Simulation summary

pristine m-ZrO2(-111), ordered monolayer of the carboxylic acid C9H18O2 (R-COOH → RCOO* + H*, R = octyl, H* on a surface anion), packing density 2.25 molecules/nm², 1 per supercell by rev-vdW-DF2 (remark: not checked against measurements) -> reaction energy per molecule (from the uncoated surface and the gas, negative if favourable) -2.96 eV, reaction energy per area (from the uncoated surface and the gas, negative if favourable) -6.7 eV/nm²
Mo(110) (clean surface), ordered monolayer of the alkyne C10H18 (R-C≡CH → RCC* + ½ H2, R = octyl), packing density 4.09 molecules/nm², 2 per supercell by BEEF-vdW on rev-vdW-DF2 geometries (remark: not checked against measurements) -> reaction energy per molecule (from the uncoated surface and the gas, negative if favourable) -3.48 eV, work function of the uncoated surface 4.80 eV
clean TiO2 anatase (101), ordered monolayer of the thiol C12H23F3S (R-SH → RS* + H*, R = 12,12,12-trifluorododecyl, H* on a surface anion), packing density 2.58 molecules/nm², 1 per supercell by optB88-vdW on rev-vdW-DF2 geometries (remark: not checked against measurements; protons moved, so the layer isn't quite the equation's product) -> reaction energy per molecule (from the uncoated surface and the gas, negative if favourable) -2.33 eV
low-cristobalite SiO2(101) with single (non-geminal) silanols at an areal density of 4.9 nm⁻², ordered monolayer of the aminosilane C15H35NSi (O-H* + R-SiMe2(NMe2) → O-SiMe2R* + HNMe2, R = undecyl), packing density 2.45 molecules/nm², 2 per supercell by r2SCAN+rVV10 on rev-vdW-DF2 geometries (remark: not checked against measurements) -> reaction energy per molecule (from the uncoated surface and the gas, negative if favourable) -1.56 eV
bare Cu2O(111), ordered monolayer of the carboxylic acid C7H5F9O2 (R-COOH → RCOO* + H*, R = 1H,1H,2H,2H-perfluorohexyl, H* on a surface anion), 2.15 molecules per nm², 2 per cell by rev-vdW-DF2 (remark: not checked against measurements; a non-stoichiometric surface may be more stable; protons moved, so the layer isn't quite the equation's product; includes a rearrangement of the surface) -> reaction energy per molecule (from the uncoated surface and the gas, negative if favourable) -1.95 eV, reaction energy per area (from the uncoated surface and the gas, negative if favourable) -4.2 eV/nm²
Ru(0001) (clean surface), ordered monolayer of the carboxylic acid C7H6O2 (R-COOH → RCOO* + ½ H2, R = phenyl), packing density 4.54 molecules/nm², 2 per supercell by r2SCAN+rVV10 on rev-vdW-DF2 geometries (remark: not checked against measurements) -> reaction energy per molecule (from the uncoated surface and the gas, negative if favourable) -1.91 eV, work function of the uncoated surface 5.16 eV
bare monoclinic WO3(001), ordered monolayer of the carboxylic acid C5H10O2 (R-COOH → RCOO* + H*, R = butyl, H* on a surface anion), 1.84 molecules per nm², 1 per cell by BEEF-vdW on rev-vdW-DF2 geometries (remark: not checked against measurements; protons moved, so the layer isn't quite the equation's product) -> reaction energy per molecule (from the uncoated surface and the gas, negative if favourable) -1.12 eV
W(110) (clean surface), ordered monolayer of the phosphonic acid C11H25O4P (R-PO(OH)2 → RPO3H* + ½ H2, R = 11-hydroxyundecyl), packing density 3.54 molecules/nm², 1 per supercell by r2SCAN+rVV10 on rev-vdW-DF2 geometries (remark: not checked against measurements) -> reaction energy per molecule (from the uncoated surface and the gas, negative if favourable) -3.83 eV, work function of the uncoated surface 5.02 eV
hydroxylated α-Al2O3(0001), with 15.3 bridging OH per nm², ordered monolayer of the aminosilane C12H29NSi (O-H* + R-SiMe2(NMe2) → O-SiMe2R* + HNMe2, R = octyl), 2.04 molecules per nm², 2 per cell by BEEF-vdW on rev-vdW-DF2 geometries (remark: not checked against measurements) -> reaction energy per molecule (from the uncoated surface and the gas, negative if favourable) -0.47 eV
Co(0001) (clean surface), ordered monolayer of the thiol C11H24OS (R-SH → RS* + ½ H2, R = 11-hydroxyundecyl), packing density 3.81 molecules/nm², 1 per supercell by optB88-vdW on rev-vdW-DF2 geometries (remark: not checked against measurements) -> reaction energy per molecule (from the uncoated surface and the gas, negative if favourable) -2.91 eV
Cu(111) (clean surface), ordered monolayer of the phosphonic acid C6H7O3P (R-PO(OH)2 → RPO3H* + ½ H2, R = phenyl), packing density 3.64 molecules/nm², 1 per supercell by optB88-vdW on rev-vdW-DF2 geometries (remark: not checked against measurements) -> reaction energy per molecule (from the uncoated surface and the gas, negative if favourable) -1.87 eV
bare monoclinic HfO2(001), ordered monolayer of the sulfonic acid C18H38O3S (R-SO3H → RSO3* + H*, R = octadecyl, H* on a surface anion), 2.53 molecules per nm², 2 per cell by r2SCAN+rVV10 on rev-vdW-DF2 geometries (remark: not checked against measurements; includes a rearrangement of the surface) -> reaction energy per molecule (from the uncoated surface and the gas, negative if favourable) -4.69 eV